## zinc sulfide (ZnS) (P63mc), wurtzite, (0001)[1-100] shear, all other stress components relaxed
r²SCAN results
min. Zn-S distance at max. stress (neighbors defined at zero strain): 2.3 angstrom
max. Zn-S interatomic distance at max. stress (zero-strain neighbor list): 2.49 angstrom

## ZnSe (F-43m) with Sb on 3.12% of the Se sites (6.9×10²⁰ cm⁻³), periodic array of neutral dopants, at the undoped r2SCAN lattice, site symmetry -43m, no spin-orbit coupling
LAK on r2SCAN geometries results
remark: not checked against measurements; another form is close in energy, and other methods may prefer it; its carriers are neither clearly free nor bound; the valence band edge is ill-defined
energy shift on doping of the lowest component of the split valence band maximum in the majority-spin channel: -0.272 eV
share of the majority-spin VBM spectral weight carried by the lowest split level: 41 %
dopant-induced shift ΔE of the second-lowest sublevel of the majority-spin valence-band edge: 0.328 eV
2nd-lowest Ev sublevel spectral weight (majority spin): 57 %

## C diffusion along the Σ17 (410)[001] symmetric tilt grain boundary in fcc Cu
RPBE results
remark: the same calculation in r2SCAN missed its lab check
carbon interstitial migration energy in the [001] direction: 0.63 eV
carbon interstitial migration energy in the [1-40] direction: 1.25 eV

## H-terminated InP(001)-(2×2), neutral Se atom on P's site, every dimer bearing a single H, lateral cell area of 1.39 nm²
r2SCAN+rVV10 results
remark: this method missed its lab check
segregation energy E(atomic layer 3) − E(atomic layer 9): -0.26 eV
segregation energy from the ninth to the fifth atomic layer (negative if favourable): -0.16 eV
segregation energy from the ninth to the seventh atomic layer (negative if favourable): -0.10 eV

## reaction Hf(N(CH3)2)3Cp(g) + 1/2 Si2Cl6(g) → HfSi(s) + 4 C2H4(g) + 3 HCN(g) + 1/2 H2(g) + 3 HCl(g)
rev-vdW-DF2 results
remark: this method missed its lab check, putting depositions too far uphill
reaction energy (electronic): 10.50 eV
ΔG at 200 °C with each gas at 1 bar: 3.12 eV
ΔG at 300 °C with each gas at 1 bar: 1.78 eV
ΔG at 400 °C with each gas at 1 bar: 0.44 eV

## the gas-phase dissociative electron attachment e⁻ + MoCl5(NiPr2) → MoCl5⁻ + NiPr2
B2GP-PLYP-D3(BJ)//ωB97X-D3(BJ) results
remark: not checked against measurements
thermochemical threshold Eth(0 K): -2.80 eV

## amorphous indium-gallium oxide (1:5 In:Ga), Ga atom (bonded to 5 O; 2.95 Å from the defect) at an O vacancy holding two H (charge +2; as one H on metal and a hydroxyl; the missing O was bonded to 1 In and 2 Ga; nearest metals Ga at 1.8 Å, Ga at 1.9 Å, In at 2.5 Å, Ga at 3.2 Å and Ga at 3.6 Å)
HSE06 on r2SCAN geometries results
remark: such values missed their lab check; a learned potential made the glass
⁷¹Ga QCC (C_Q): -5.5 MHz

## wet-etch step in which aqueous F⁻ breaks the Si-Ge bond of the SiGe cluster model Si(OH)F2-GeH3, associative pathway, 3 additional explicit waters, etchant concentration 1 mol/L
r2SCAN-D4/SMD//B3LYP-D4 results
remark: this method missed its lab check; ωB97M-V's barriers for Ge and SiGe are far above those from measured etch rates
maximum Gibbs energy rise from the reactants or any minimum to a later transition state at 25 °C: 47.1 kJ mol⁻¹
log₁₀(k_TST/s⁻¹) per bond (25 °C, [etchant] = 1 M): 4.5

## Cl on O's site in amorphous In-Ga-Zn oxide (In:Ga:Zn = 3:2:1), at an O site originally bonded to Ga at 1.88 Å, Zn at 1.98 Å, In at 2.36 Å, In at 2.58 Å
DD-PBE0 results
remark: a learned potential made the glass; not checked against measurements; one site in one model
Fermi level, counted upwards from the conduction band minimum, at which the ion takes two electrons and parts into a neutral O vacancy and a distant ion (charge +1): 0.70 eV

## zinc-blende InP (F-43m), vacancy-Se pair (V_In–Se_P), ground-state structure at each charge state q
HSE06 results
remark: the spin is unsure
(-1/0) acceptor level above the valence band: 0.43 eV
pressure coefficient of ε(0/-1) − EV: -43 meV/GPa
pressure coefficient of EC − ε(0/-1): 131 meV/GPa

## a 6-atom Pd cluster on monolayer 1T-HfS2, lowest form found, unreacted with the surface
r2SCAN+rVV10 results
remark: this method missed its lab check; a larger cell may hold a lower, longer shape; rests on an intact structure that is metastable against reacting with the surface
reaction energy for dissociation into adsorbed fragments of 4 and 2 atoms: 0.00 eV

## reaction TiCpCl2* → TiCpCl* + Cl* on Si-terminated TiSi(210) (axes b < c < a)
rev-vdW-DF2 results
Ti-Cl bond length in the transition state (breaking bond): 3.73 angstrom
rigid-slab imaginary frequency at the first-order saddle point, given as a positive number: 32 cm-1
q_ads(TS), net Bader charge: -0.50 e
ZPE correction to the forward barrier: -0.02 eV

## zinc-blende BP (F-43m), interstitial As, charge +1
r²SCAN results
shortest As–B interatomic distance: 1.94 angstrom
spring constant for stretching between arsenic and the closest boron atom: 14.7 eV/Å²
shortest As–P interatomic distance: 2.09 angstrom
spring constant for stretching between arsenic and the closest phosphorus atom: 20.9 eV/Å²
As–B distance (2nd to 3rd nearest B atoms): 2.24 angstrom
radial force constant kr between As and each of the 2nd to 3rd closest neighbouring B atoms: 3.6 eV/Å²

## tetragonal SrTiO3 (I4/mcm), Al on Ti's site next to interstitial H, charge +1, spin 1/2, about C1 symmetry, nucleus: Sr with 1 H at 2.44 Å and 11 O at 2.54 to 2.87 Å, 2.85 Å from the atom with the most spin
PBEsol on HSE06 geometries results
remark: some of the distortion may be the host's own
Voronoi atomic spin population ρ: -0.002 electrons

## Ge(100)-(2×1):H with one H per dimer atom, etch step (*Ge)2(*GeH)Ge(OH) + HF(g) → (*Ge)(*GeH)GeF(OH) + *GeH (HF breaking the Ge-Ge back bond), computational cell spanning 1.28 nm² in the surface plane
r2SCAN+rVV10 results
remark: this method missed its lab check on barriers
activation energy from the adsorbed state: 1.82 eV
ETS (relative to separated reactants): 1.14 eV
reverse activation energy: 1.12 eV

## C (Fd-3m), Al on C's site next to S on C's site, charge 0, spin 1/2, about Cs symmetry, nucleus: Al with 6 C at 1.74 to 2.33 Å and 1 S at 2.01 Å, part of the defect, 2.01 Å from the atom with the most spin
r2SCAN on HSE06 geometries results
remark: the isotropic part lacks core polarization
²⁷Al Fermi contact coupling A_iso: 2.44 MHz
²⁷Al dipolar hyperfine coupling b (A∥ = a_iso + 2b): -0.61 MHz

## monoclinic Ga2O3, Mg-C pair (Mg_Ga–C_O), charge +2, spin 1/2, on the O site with 3 Ga at a mean 1.91 Å and the Ga site with 6 O at a mean 2.00 Å, about C1 symmetry, nucleus: Ga with 4 O at 1.79 to 1.95 Å, 2.59 Å from the atom with the most spin
PBEsol on HSE06 geometries results
⁶⁹Ga quadrupole coupling constant: 38.0 MHz
Voronoi atomic spin population ρ: 0.022 electrons

## amorphous In-Ga-Zn oxide (In:Ga:Zn = 10:1:1), O atom (bonded to 3 In; 3.01 Å from the defect) at interstitial H (charge -1; as a hydroxyl; nearest metals In at 2.7 Å, In at 2.8 Å, In at 2.8 Å, In at 3.0 Å and In at 3.0 Å)
HSE06 on r2SCAN geometries results
remark: such values missed their lab check; a learned potential made the glass; metals trap two of the electrons, and in HSE06 such forms are almost never as stable as charge +1; includes a lasting rearrangement of the glass
nuclear quadrupole coupling constant C_Q of ¹⁷O: 5.11 MHz

## bilayer of ZrSSe (S-Zr-Se from the bottom) on ZrSSe (Se-Zr-S from the bottom) in AcB CbA stacking, site order: bottom to top, uppercase = anion
LDA results
remark: not checked against measurements
interlayer spacing d (between the facing atomic planes): 2.960 angstrom
ω_shear (rigid layers): 7.2 cm-1
rigid-layer breathing mode frequency: 33.7 cm-1

## rutile TiO2 (P42/mnm), H-Ga pair (H_i–Ga_Ti), charge -1, spin 1/2, about C1 symmetry, nucleus: O with 3 Ti at 1.89 to 2.04 Å, 2.04 Å from the atom with the most spin
r2SCAN on HSE06 geometries results
¹⁷O nuclear quadrupole coupling e²Qq/h: 1.20 MHz
Voronoi atomic spin population ρ: 0.010 electrons

## InF3(01-12), ligand transfer F* + SiHCl(CH3)2 → H* + SiFCl(CH3)2, which hands H to a top In atom (originally bonded to 6 F), 1.17 nm² cell
RPBE//r2SCAN+rVV10 results
remark: r2SCAN+rVV10 missed its lab check on barriers; other bonds change too
activation energy from the adsorbed state: 0.28 eV
ETS relative to the separated reactants: 0.50 eV
ETS − E_products(ads): 0.82 eV
maximum energy climb along the path through desorption, from any state to a later one: 0.50 eV

## amorphous SiO2 with 4.1 OH per nm², band of the bend of OH bonded to Si (the highest in wavenumber of 3 such; one mode per cell), 1.5 nm² cell
r2SCAN+rVV10 results
remark: not checked against measurements; one small patch, and a learned potential made the glass
surface-normal component of the infrared intensity per cell: 30 km/mol

## CH3N(CH3)CH2CH2NCH2 adsorbed on the Co/Si-terminated CoSi2(110) surface
RPBE//rev-vdW-DF2 results
remark: the same calculation in rev-vdW-DF2 missed its lab check
energy of adsorption (negative = exothermic): -1.02 eV
E_form (ref. CH4(g), NH3(g), H2(g)): 6.19 eV

## Zn atom migration along the coincidence-matched Cu(111)/TiN(111) heterointerface with N-terminated TiN, 4:3 heterointerface supercell, azimuthal angle 30°, misfit strain of -2.4% and -2.4% accommodated in TiN
r²SCAN results
remark: this method missed its lab check; an idealized interface
Q along [-101] (formation + migration): 0.71 eV
Q along [1-21] (formation + migration): 0.71 eV
minimum activation energy over directions, referenced to bulk diffusion: -1.19 eV
lowest grain-boundary diffusion activation energy relative to bulk, including the segregation energy: -1.19 eV